{"compound": "bare Ru(0001)", "system": "F atom (bonded to Ta, and to Ru of the surface; one of 3 alike) of intact adsorbed TaF5, coverage 0.99 per nm²", "method": "RPBE ΔSCF on r2SCAN+rVV10 geometries", "remark": "its lab check passed, but had no case like this", "binding energy of the F 1s photoemission line (zero at the Fermi level, calibrated using one measured line) [eV]": 684.37}
{"compound": "H-passivated Si(110) with a single H bonded to every outermost Si atom", "system": "reaction SiH3Me → SiH2Me* + H* (opening one of the surface's Si-Si bonds; SiH3Me = methylsilane), 1.25 nm² periodic slab, gas held at 10 Pa", "method": "transition-state theory on optB88-vdW//r2SCAN+rVV10", "remark": "r2SCAN+rVV10 missed its lab check on sticking probabilities; the product can fall back, so it assumes a further step that takes 1 s; with estimated vibrations", "log10 of the site-normalised net rate (s⁻¹) at 150 °C, parallel reactions not considered": -26.7, "log10 of the site-normalised net rate (s⁻¹) at 250 °C, parallel reactions not considered": -21.4, "log10 of the site-normalised net rate (s⁻¹) at 350 °C, parallel reactions not considered": -18.8, "log10 of the site-normalised net rate (s⁻¹) at 450 °C, parallel reactions not considered": -17.9}
{"compound": "HfCl₄ on clean amorphous InGaZnO₄", "system": "adsorbed as the whole molecule, 0.86 per square nanometre", "method": "HSE06-D3//r2SCAN+rVV10", "remark": "not checked against measurements; one small patch, and a learned potential made the glass", "adsorption energy, defined as E(adsorbate/surface) − E(surface) − E(free adsorbate) [eV]": -3.87}
{"compound": "splitting of surface-bound OH into adsorbed hydrogen and oxygen atoms on Al/Ni-terminated NiAl(110)", "method": "RPBE//rev-vdW-DF2", "remark": "not checked against measurements", "reaction energy for separately adsorbed reactants and products [eV]": -0.27}
{"compound": "W (110), bare", "system": "dimethylbis(methylcyclopentadienyl)hafnium adsorbed, surface cell area 1.13 nm²", "method": "transition-state theory on rev-vdW-DF2//r2SCAN+rVV10", "remark": "this method missed its lab check on desorption; crowded by its periodic images; the adsorbed molecule has a nearly broken bond", "activation energy for molecular desorption from the Arrhenius equation at 250 °C [eV]": 2.48, "log10(k_des/s⁻¹) for molecular desorption at 150 °C": -9.1, "log10(k_des/s⁻¹) for molecular desorption at 250 °C": -3.4, "log10(k_des/s⁻¹) for molecular desorption at 350 °C": 0.4, "log10(k_des/s⁻¹) for molecular desorption at 450 °C": 3.1}
{"compound": "amorphous SiO₂ with a surface OH density of 4.1 nm⁻²", "system": "band of the O-H stretch of hydrogen-bonded OH bonded to Si (one mode per cell) at the reacting site after the step O-H* + O-SiMe2(NMe2)* → (O)2SiMe2* + HNMe2 (earlier: SiMe2(NMe2)2 binds at O-H and loses NMe2 as HNMe2), 1.5 nm² surface cell", "method": "PBEsol", "remark": "not checked against measurements; one small patch, and a learned potential made the glass; the product may have lower forms; rough, from few k-points", "per-cell infrared absorption intensity summed over x and y in the surface plane [km/mol]": 1700}
{"compound": "HfO₂ (T phase, P42/nmc symmetry)", "system": "polar-phase (001) in-plane lattice, ε∥ = -2%, this phase in its lowest-energy epitaxial orientation", "method": "r2SCAN+rVV10", "mass density ρ [g/cc]": 10.669, "effective polar phonon wavenumber [1/cm]": 152}
{"compound": "gas-phase dissociative electron attachment e⁻ + SnMe3(SiH3) → SnMe2(SiH3) + CH3⁻", "method": "CCSD(T)//ωB97X-D3(BJ)", "remark": "not checked against measurements", "thermochemical onset at 0 K [eV]": 2.87}
{"compound": "Al segregated at the fcc Ir Σ5 (310)[001] symmetric tilt GB", "system": "substitutional at Ir site, 4.28 solute atoms/nm²", "method": "r2SCAN", "d_min(Al-Ir) [Å]": 2.41, "net atomic charge of the Al solute from Bader analysis [e]": 2.28, "solute-induced expansion normal to the boundary (relative to the clean boundary) [Å]": -0.11}
{"compound": "alpha-gallium(III) nitride", "system": "B at an interstitial site, charge state +3, free-carrier scattering neglected, defect concentration 1 × 10²⁰ cm⁻³", "method": "PBEsol (partly with r2SCAN force constants) + T-matrix and Boltzmann transport", "remark": "the same calculation in r2SCAN missed its lab check on dopants that give free carriers; the defect's scattering is probably a little low; from a small supercell, whose images affect the defect strongly; rough, as an atom is too loosely held to be harmonic; the force constants are rough", "κ_lat perpendicular to c at room temperature [W/m-K]": 43.2, "κph(300 K) along c [W/m-K]": 49.5}
{"compound": "cubic germanium (Ge)", "space_group": "Fd-3m, no. 227", "system": "substitutional Bi on the Ge site at the (111) extrinsic stacking fault, q = 0, including its carrier, as in heavily doped material", "method": "r2SCAN (VASP)", "defect relaxation volume away from the fault, in the bulk-like region [Å3]": 22.1}
{"compound": "Si(NH₂)₃-NHSiH₃ + 2 HF reaction in water (Si–N cleavage, silicon nitride cluster model)", "system": "associative mechanism, not the lowest pathway located, 3 additional explicit waters, preformed etchant complex at 1 mol/L", "method": "ωB97M-V/C-PCM//B3LYP-D4", "remark": "this method missed its lab check; ωB97M-V's Si-N barriers are far below those from measured etch rates", "ΔG‡ at 25 °C (maximum rise in G from the reactants or any prior minimum) [kJ/mol]": 42.7}
{"compound": "2H-WSe2 (P63/mmc) with As on 2.08% of the Se sites (6.7×10²⁰ cm⁻³)", "system": "bulk layered crystal, periodic array of neutral dopants, at the undoped r2SCAN+rVV10 lattice, no spin-orbit coupling", "method": "r2SCAN on r2SCAN+rVV10 geometries", "remark": "not checked against measurements; the sampled k-points may miss some valleys", "Fermi energy below the valence band edge for jellium doping of the pure host to the same hole density [eV]": 0.293}
{"compound": "4H-silicon carbide", "space_group": "P6₃mc, no. 186", "system": "B-on-C substitution complexed with a B-on-C substitution, 4H polytype, charge +1, spin 1/2, on the quasi-cubic site of C and the quasi-cubic site of C, about C1 symmetry, nucleus: C with 4 Si at 1.88 to 1.90 Å, 2.97 Å from the atom with the most spin", "method": "r2SCAN on HSE06 geometries", "remark": "probably depends on the cell's size; in a test radical the isotropic part was over 25% off the all-electron value", "A_iso(¹³C) [MHz]": 24.9, "dipolar ¹³C hyperfine coupling constant T (A∥ = a_iso + 2T) [MHz]": 11.0}
{"compound": "amorphous 2:2:1 indium-gallium-zinc oxide", "system": "O atom (bonded to 2 In, 1 Ga and 1 Zn at 1.83 to 2.42 Å), quenched, defect-free, sample ID 5", "method": "r2SCAN", "remark": "such values missed their lab check; a learned potential made the glass", "NQCC C_Q for ¹⁷O [MHz]": 2.88, "EFG asymmetry parameter η": 0.27}
{"compound": "amorphous ternary oxide containing indium and gallium in a mole ratio of 1 to 2", "system": "In atom (neighbours O at 2.05, 2.16, 2.23, 2.28, 2.29, 2.33 and 2.56 Å; nearest metal Ga at 3.03 Å), quenched, defect-free, sample ID 1", "method": "HSE06 ΔSCF on r2SCAN geometries", "remark": "not checked against measurements; a learned potential made the glass", "In 3d core-level binding energy shift relative to the In average in the defect-free film [eV]": -0.13}
{"compound": "a-Al₂O₃ (7.2 OH/nm²)", "system": "MoO2Br2 adsorbed on a full inhibitor layer of aniline (bound by aniline + OH* → C6H6N* + H2O; 4.5 per nm²), surface cell area 1.11 nm²", "method": "rev-vdW-DF2//r2SCAN+rVV10", "remark": "not checked against measurements; one patch of a glass that a learned potential made; the slab has a lower form", "molecular ΔE_ads (negative for binding) [eV]": -0.27}
{"compound": "gas-phase reaction [GaCl2(OiPr)]2 → 2 GaCl2(OiPr)", "method": "a collision-limit estimate on r2SCAN-D4//PBE0-D3(BJ)", "remark": "not checked against measurements", "log10 of an upper bound on the high-pressure rate constant in s⁻¹ at 200 °C": -4.6, "log10 of an upper bound on the high-pressure rate constant in s⁻¹ at 300 °C": -0.1, "log10 of an upper bound on the high-pressure rate constant in s⁻¹ at 400 °C": 3.1}
{"compound": "amorphous Ga-Zn oxide (Ga:Zn = 1:1)", "system": "O atom (bonded to 1 Ga and 3 Zn; 3.92 Å from the defect) at interstitial H (charge -1; as H on metal; nearest metals Zn at 1.6 Å, Ga at 2.6 Å, Zn at 2.6 Å, Zn at 3.0 Å and Ga at 3.1 Å)", "method": "r2SCAN", "remark": "such values missed their lab check; a learned potential made the glass; usually not the lowest form at this charge", "NQCC C_Q for ¹⁷O [MHz]": 4.01, "EFG asymmetry parameter η": 0.80}
{"compound": "dissociation of adsorbed CH₂NC(CH₃)NCH into adsorbed CH₂NC(CH₃)NC and an adsorbed H atom on Ni-terminated δ-Ni₂Si(100) (axes b < a < c)", "method": "rev-vdW-DF2", "remark": "this method missed its lab check", "Ea from the adsorbed reactant [eV]": 0.64}
{"compound": "gas-phase reaction SnH3(vinyl) → SnH2 + C2H4", "method": "transition-state theory on r2SCAN-D4//PBE0-D3(BJ)", "remark": "not checked against measurements", "log10[k∞(200 °C)/s⁻¹]": -8.8, "log10[k∞(300 °C)/s⁻¹]": -5.0, "log10[k∞(400 °C)/s⁻¹]": -2.2}
{"compound": "one Li adatom on free-standing graphene containing a V3 triple vacancy", "method": "HSE06+rVV10 on r2SCAN+rVV10 geometries", "remark": "the same calculation in r2SCAN+rVV10 missed its lab check", "binding strength at the deepest site, measured from the isolated atom (positive if bound) [eV]": 3.29, "saddle-point energy for passing through, measured from the free-atom limit [eV]": -2.96, "ΔE at the most stable site, relative to an adatom on the defect-free sheet [eV]": -1.97, "energy relative to an adatom on the pristine sheet at the transition state for passing through [eV]": -1.63}
{"compound": "L21 Ni₂TiGa", "system": "cell and coordinates from the r²SCAN meta-GGA", "method": "r2SCAN + spin-orbit coupling + Boltzmann transport with a constant mean free path", "remark": "not checked against measurements; the lattice has imaginary phonons at 295 K in one or more functionals", "transverse orbital magnetoresistance Δρ/ρ at Bλ = 100 T nm (averaged over three axes) [%]": 1.2, "transverse orbital magnetoresistance Δρ/ρ at Bλ = 1000 T nm (averaged over three axes) [%]": 35, "relative resistivity change from orbital motion in a longitudinal magnetic field, averaged over three axes at Bℓ = 100 T nm [%]": 0.76, "relative resistivity change from orbital motion in a longitudinal magnetic field, averaged over three axes at Bℓ = 1000 T nm [%]": 13}
{"compound": "HfO₂:Yb (12.5 cat%) in the monoclinic P21/c phase with compensating V_O on 3.12% of sites", "system": "stress-free, Hf₂₈Yb₄O₆₂ SQS supercell, one configuration", "method": "HSE06", "remark": "not checked against measurements", "mean high-frequency relative permittivity": 4.14}